With r2SCAN, we obtain for K2ZnGeF6 [R-3, #148] a mean atomic volume of 14.9 Å3/atom.
Calculations on ZrPd [Cmcm] with r2SCAN yield a compression modulus of 147 GPa.
With r2SCAN+rVV10, we obtain for Cs2Ag2USe4 [C2/m] a mean atomic volume of 29.6 Å3/atom.
With HSE06, we obtain for Na2Ga2GeO6 [C2/m, #12] a calculated energy gap of 5.15 eV.
With r2SCAN, we obtain for PdSbO4 [P2/c] a nearest-neighbour bond length d(Sb–O) of 1.97 Å and a nearest-neighbour bond length d(Pd–O) of 2.00 Å.
Calculations on Mn2VGa [P4/mmm, #123] with r2SCAN yield a colour parameter L* of 76, an a* of 2, a b* value of -1 and a CIELAB chroma C* of 2.
Calculations on NaPbCd2Cl8 [P2/m, #10] with r2SCAN+rVV10 yield a saturation magnetisation μ_0M_s of 0.031 T and a spin polarization at the Fermi level of 10 %.
Calculations on CaRuSb [P4/nmm, #129] with r2SCAN yield a C11 of 156 GPa, a C12 of 51.2 GPa, a C13 of 40.7 GPa, a C33 of 103 GPa, a C44 of 25.5 GPa and a C66 of 74.6 GPa.